Calculated properties

According to ωB97M-V//ωB97X-D3(BJ), the gas-phase dissociation SiF2(OtBu) → SiF(OtBu) + F (remark: not checked against measurements) has a bond dissociation energy at 0 K of 4.32 eV. According to ωB97M-V//ωB97X-D3(BJ), the gas-phase bond fission of SiHF2I yielding SiHFI + F (remark: not checked against measurements) has a bond dissociation energy at 0 K of 6.68 eV. At the PBE0-D3(BJ)//ωB97X-D3(BJ) level, the gas-phase dissociation PdCp → Pd + Cp (remark: not checked against measurements; a structure keeps a stray imaginary mode) shows a bond dissociation energy at 0 K of 1.87 eV. At the r2SCAN-D4//ωB97X-D3(BJ) level, the gas-phase dissociation COCl2 → CCl2 + O (remark: not checked against measurements) shows a bond dissociation energy at 0 K of 7.32 eV. At the PBE0-D3(BJ)//ωB97X-D3(BJ) level, gas-phase Y(NH2)3 fragmentation yielding Y(NH2)2 and NH2 (remark: not checked against measurements) shows a bond dissociation energy at 0 K of 4.02 eV. At the B2GP-PLYP-D3(BJ)//ωB97X-D3(BJ) level, the gas-phase bond fission of Ti(O)H yielding TiO + H (remark: not checked against measurements) shows a bond dissociation energy at 0 K of 2.42 eV. At the PBE0-D3(BJ)//ωB97X-D3(BJ) level, the gas-phase dissociation EtNH2 → CH2NH2 + CH3 (parent molecule: ethylamine) (remark: not checked against measurements) shows a bond dissociation energy at 0 K of 3.37 eV. According to r2SCAN-D4//ωB97X-D3(BJ), the gas-phase dissociation Cu(dmap)2 → Cu(dmap) + dmap (dmap: 1-dimethylamino-2-propoxo) (remark: not checked against measurements) has a bond dissociation energy at 0 K of 3.80 eV. According to PBE0-D3(BJ)//ωB97X-D3(BJ), the Au–O bond in gas-phase AuO (remark: not checked against measurements; includes a large, rough spin-orbit shift) has a bond dissociation energy at 0 K of 2.20 eV. At the PBE0-D3(BJ)//ωB97X-D3(BJ) level, gas-phase SiF3(OSiH3) fragmentation yielding SiF3 and SiH3O (remark: not checked against measurements) shows a bond dissociation energy at 0 K of 5.90 eV. According to r2SCAN-D4//ωB97X-D3(BJ), the Mo–H bond in gas-phase MoH (remark: not checked against measurements) has a bond dissociation energy at 0 K of 2.30 eV. At the ωB97M-V//ωB97X-D3(BJ) level, the gas-phase dissociation BMe2(OSiH3) → BMe2 + SiH3O (remark: not checked against measurements) shows a bond dissociation energy at 0 K of 6.45 eV. According to CCSD(T)//ωB97X-D3(BJ), the gas-phase dissociation SiClI3 → SiI3 + Cl (remark: not checked against measurements) has a bond dissociation energy at 0 K of 4.26 eV. According to PBE0-D3(BJ)//ωB97X-D3(BJ), the gas-phase dissociation Mo(O)EtCl → Mo(O)Et + Cl (remark: not checked against measurements; a ground state's spin is unsure) has a bond dissociation energy at 0 K of 4.52 eV. At the CCSD(T)//ωB97X-D3(BJ) level, the gas-phase bond fission of TiHCl yielding TiH + Cl (remark: not checked against measurements) shows a bond dissociation energy at 0 K of 5.01 eV. According to ωB97M-V//ωB97X-D3(BJ), the gas-phase dissociation GaCl2(NMe2) → GaCl(NMe2) + Cl (remark: not checked against measurements) has a bond dissociation energy at 0 K of 4.36 eV. According to r2SCAN-D4//ωB97X-D3(BJ), the gas-phase dissociation SiMeI → SiI + CH3 (remark: not checked against measurements) has a bond dissociation energy at 0 K of 2.77 eV. According to B2GP-PLYP-D3(BJ)//ωB97X-D3(BJ), the gas-phase dissociation ZnMeI → ZnI + CH3 (remark: not checked against measurements) has a bond dissociation energy at 0 K of 2.98 eV. According to ωB97M-V//ωB97X-D3(BJ), the gas-phase dissociation Ni(allyl) → Ni + allyl (remark: not checked against measurements) has a bond dissociation energy at 0 K of 2.01 eV. According to ωB97M-V//ωB97X-D3(BJ), the gas-phase bond fission of GeCl2(OH)2 yielding GeCl(OH)2 + Cl (remark: not checked against measurements) has a bond dissociation energy at 0 K of 3.97 eV. At the B2GP-PLYP-D3(BJ)//ωB97X-D3(BJ) level, the gas-phase dissociation CHF=CF → CHF + CF (parent molecule: 1,2-difluorovinyl radical) (remark: not checked against measurements) shows a bond dissociation energy at 0 K of 4.49 eV. According to B2GP-PLYP-D3(BJ)//ωB97X-D3(BJ), the gas-phase bond fission of SiHCl yielding SiCl + H (remark: not checked against measurements) has a bond dissociation energy at 0 K of 3.00 eV. According to PBE0-D3(BJ)//ωB97X-D3(BJ), the dimer-to-monomer reaction (InF3)2 → InF3 + InF3 in the vapor phase (remark: not checked against measurements) has a bond dissociation energy at 0 K of 1.97 eV. At the B2GP-PLYP-D3(BJ)//ωB97X-D3(BJ) level, the gas-phase dissociation Me2S2 → CH3SSCH2 + H (parent molecule: dimethyl disulfide) (remark: not checked against measurements) shows a bond dissociation energy at 0 K of 3.97 eV. At the PBE0-D3(BJ)//ωB97X-D3(BJ) level, the gas-phase dissociation RuF(CO) → Ru(CO) + F (remark: not checked against measurements) shows a bond dissociation energy at 0 K of 4.26 eV. At the B2GP-PLYP-D3(BJ)//ωB97X-D3(BJ) level, the gas-phase dissociation RhCp → Rh + Cp (remark: not checked against measurements; a ground state's spin is unsure; an atom's spin-orbit lowering may be too small) shows a bond dissociation energy at 0 K of 3.23 eV. At the PBE0-D3(BJ)//ωB97X-D3(BJ) level, the gas-phase dissociation NHiPr → MeCH=NH + CH3 (parent molecule: isopropylaminyl radical) (remark: not checked against measurements) shows a bond dissociation energy at 0 K of 0.83 eV. At the r2SCAN-D4//ωB97X-D3(BJ) level, the gas-phase dissociation Mo(CO)4(NMe3) → Mo(CO)4 + NMe3 (remark: not checked against measurements) shows a bond dissociation energy at 0 K of 1.43 eV. At the ωB97M-V//ωB97X-D3(BJ) level, the gas-phase dissociation Al(iPr)Cl → AlCl + iPr (remark: not checked against measurements) shows a bond dissociation energy at 0 K of 0.91 eV. At the ωB97M-V//ωB97X-D3(BJ) level, the gas-phase bond fission of ScBr2(NH2) yielding ScBr(NH2) + Br (remark: not checked against measurements) shows a bond dissociation energy at 0 K of 4.59 eV. According to ωB97M-V//ωB97X-D3(BJ), the gas-phase dissociation GaH3(C2H4) → GaH3 + C2H4 (remark: not checked against measurements) has a bond dissociation energy at 0 K of 0.34 eV. At the CCSD(T)//ωB97X-D3(BJ) level, the gas-phase bond fission of RuI4 yielding RuI3 + I (remark: not checked against measurements; includes a large, rough spin-orbit shift) shows a bond dissociation energy at 0 K of 1.73 eV.